DFT results

We ran r2SCAN+D3(BJ) on a sheet of SrBi2O4 (R-3m) (2 layers) and found that its electron affinity is 2.01 eV.
We ran GGA-PBEsol on a (100) slab of Pb3SSeTe (C2/m, no. 12) (13.0 Å film) and found that its electron affinity is 3.93 eV.
When the (100) surface of LaCuS2 (Pnma) (21.5 Å film) is calculated with HSE06 hybrid DFT, the electron affinity is 3.08 eV.
When the (010) surface of Ba2Y2O5 (C2/m) (8.5 Å film) is calculated with r2SCAN+SOC, the electron affinity is 0.70 eV.
We ran r2SCAN meta-GGA on a (100) slab of CsKS (P4/nmm, no. 129) (15.1 Å film) and found that its electron affinity is 0.80 eV.
We ran HISS on a (11-20) slab of ordered Cd0.5Zn0.5S0.75Se0.25 (R3m, no. 160) (8.0 Å film) and found that its electron affinity is 3.66 eV.
We ran GGA-PBEsol on a film, in (001) orientation, of Mg2ZnO3 (about 13 Å thick ({100} on the underlying cubic axes), with Cd for the outermost Zn) and found that its electron affinity is 2.76 eV.
When a (100) slab of Ba2TiSe4 (I4/mmm, no. 139) (9.8 Å film) is calculated with r2SCAN meta-GGA, the electron affinity is 4.02 eV.
We ran SOGGA on a (100) slab of K2MgH3F (Immm, no. 71) (9.9 Å film) and found that its electron affinity is 0.93 eV.
When Te substituting for S in a sheet of NbS2H (1 in 18) is calculated with HSEsol (remark: doubtful), the electron affinity is 4.10 eV.
We ran HISS on a (10-10) slab of Cs3F2Cl (P-3m1, no. 164) (11.4 Å film) and found that its electron affinity is 1.02 eV.
When a nanosheet of InSiTe3 is calculated with GGA-PBEsol, the electron affinity is 4.35 eV.